First-principles data

Pb6S5Te(110) surface (space group P2/m, No. 10), 11.0 Å film by PBEsol → electron affinity 4.1 eV